Compound, Space group, Theory, Electronic DOS in a window of about ±0.2 eV centered on the Fermi energy [states/eV per atom], Average vF [10⁵ m/s]
Rh2Pt, P-3m1, r²SCAN, 1.517, 4.287